First-principles data

DFT (PBEsol) gives monoclinic Cu2SiS3 [Cc] (+5.4% shear strain between [010] and [100]) a lowest optical phonon frequency at Γ (imaginary shown as negative) of 68.29 cm-1.